formula, space group, system, method, result
In2Te, P-3m1, -, "r²SCAN+rVV10, harmonic", "lowest optical phonon at Γ (negative if imaginary) by r2SCAN 73 cm⁻¹; highest phonon at Γ without the LO shift by r2SCAN 116 cm⁻¹; lowest phonon among the waves that double the cell (negative if imaginary) by r2SCAN 26 cm⁻¹; most imaginary phonon (negative, or 0 if there is none) by r2SCAN 0 cm⁻¹; top of the phonon spectrum by r2SCAN 121 cm⁻¹; mean phonon frequency by r2SCAN 77 cm⁻¹"
BaLa2F8, C2/m, -, "r²SCAN, harmonic", "lowest optical phonon at Γ (negative if imaginary) by r2SCAN 29 cm⁻¹; highest phonon at Γ without the LO shift by r2SCAN 414 cm⁻¹; lowest phonon among the waves that double the cell (negative if imaginary) by r2SCAN -47 cm⁻¹; most imaginary phonon (negative, or 0 if there is none) by r2SCAN -47 cm⁻¹; top of the phonon spectrum by r2SCAN 462 cm⁻¹"
LiNbO3-type SnMgO3, -, -, "r²SCAN, harmonic", "lowest optical phonon at Γ (negative if imaginary) by r2SCAN 195 cm⁻¹; highest phonon at Γ without the LO shift by r2SCAN 699 cm⁻¹; lowest phonon among the waves that double the cell (negative if imaginary) by r2SCAN 119 cm⁻¹; most imaginary phonon (negative, or 0 if there is none) by r2SCAN 0 cm⁻¹; top of the phonon spectrum by r2SCAN 728 cm⁻¹; mean phonon frequency by r2SCAN 386 cm⁻¹"
La7Y24GaO48, R-3, element: Ga, "r²SCAN, harmonic", "lowest optical phonon at Γ (negative if imaginary) by r2SCAN 68 cm⁻¹; highest phonon at Γ without the LO shift by r2SCAN 599 cm⁻¹; lowest phonon among the waves that double the cell (negative if imaginary) by r2SCAN 52 cm⁻¹; most imaginary phonon (negative, or 0 if there is none) by r2SCAN 0 cm⁻¹; top of the phonon spectrum by r2SCAN 609 cm⁻¹; mean phonon frequency by r2SCAN 303 cm⁻¹"
intermetallic ZrPt4Ga6, P-6m2, -, "r²SCAN, harmonic", "lowest optical phonon at Γ (negative if imaginary) by r2SCAN 44 cm⁻¹; highest phonon at Γ without the LO shift by r2SCAN 228 cm⁻¹; lowest phonon among the waves that double the cell (negative if imaginary) by r2SCAN 25 cm⁻¹; most imaginary phonon (negative, or 0 if there is none) by r2SCAN 0 cm⁻¹; top of the phonon spectrum by r2SCAN 246 cm⁻¹; mean phonon frequency by r2SCAN 133 cm⁻¹"
ScZr4N5 (scandium zirconium nitride), I4/m, -, "r²SCAN, harmonic", "lowest optical phonon at Γ (negative if imaginary) by r2SCAN 175 cm⁻¹; highest phonon at Γ without the LO shift by r2SCAN 508 cm⁻¹; lowest phonon among the waves that double the cell (negative if imaginary) by r2SCAN 131 cm⁻¹; most imaginary phonon (negative, or 0 if there is none) by r2SCAN 0 cm⁻¹; top of the phonon spectrum by r2SCAN 523 cm⁻¹; mean phonon frequency by r2SCAN 341 cm⁻¹"
TiC2O6, P21/c, -, "r²SCAN, harmonic", "lowest optical phonon at Γ (negative if imaginary) by r2SCAN 33 cm⁻¹; highest phonon at Γ without the LO shift by r2SCAN 1597 cm⁻¹; lowest phonon among the waves that double the cell (negative if imaginary) by r2SCAN 45 cm⁻¹; most imaginary phonon (negative, or 0 if there is none) by r2SCAN 0 cm⁻¹; top of the phonon spectrum by r2SCAN 1660 cm⁻¹; mean phonon frequency by r2SCAN 600 cm⁻¹"
intermetallic SrGdBi, I4/mmm, -, "r²SCAN+rVV10, harmonic", "lowest optical phonon at Γ (negative if imaginary) by r2SCAN 52 cm⁻¹; highest phonon at Γ without the LO shift by r2SCAN 121 cm⁻¹; lowest phonon among the waves that double the cell (negative if imaginary) by r2SCAN -19 cm⁻¹; most imaginary phonon (negative, or 0 if there is none) by r2SCAN -19 cm⁻¹; top of the phonon spectrum by r2SCAN 124 cm⁻¹"
perovskite SrGeO3, -, -, "r²SCAN, harmonic", "lowest optical phonon at Γ (negative if imaginary) by r2SCAN 181 cm⁻¹; highest phonon at Γ without the LO shift by r2SCAN 615 cm⁻¹; lowest phonon among the waves that double the cell (negative if imaginary) by r2SCAN 41 cm⁻¹; most imaginary phonon (negative, or 0 if there is none) by r2SCAN 0 cm⁻¹; top of the phonon spectrum by r2SCAN 814 cm⁻¹; mean phonon frequency by r2SCAN 332 cm⁻¹"
TiTe4 (titanium telluride), P4/mcc, -, "r²SCAN+rVV10, harmonic", "lowest optical phonon at Γ (negative if imaginary) by r2SCAN 62 cm⁻¹; highest phonon at Γ without the LO shift by r2SCAN 251 cm⁻¹; lowest phonon among the waves that double the cell (negative if imaginary) by r2SCAN 25 cm⁻¹; most imaginary phonon (negative, or 0 if there is none) by r2SCAN 0 cm⁻¹; top of the phonon spectrum by r2SCAN 259 cm⁻¹; mean phonon frequency by r2SCAN 123 cm⁻¹"
Sc3Ge7, Cmmm, -, "r²SCAN, harmonic", "lowest optical phonon at Γ (negative if imaginary) by r2SCAN 48 cm⁻¹; highest phonon at Γ without the LO shift by r2SCAN 272 cm⁻¹; lowest phonon among the waves that double the cell (negative if imaginary) by r2SCAN 26 cm⁻¹; most imaginary phonon (negative, or 0 if there is none) by r2SCAN 0 cm⁻¹; top of the phonon spectrum by r2SCAN 284 cm⁻¹; mean phonon frequency by r2SCAN 156 cm⁻¹"